Computed values

Task: estimate the PET-MAD-S 1.6 (machine-learned potential) result for tetragonal Ge1 Li2 Ra1 Se4 in I-42m.
Answer: atomic volume 27 A^3/atom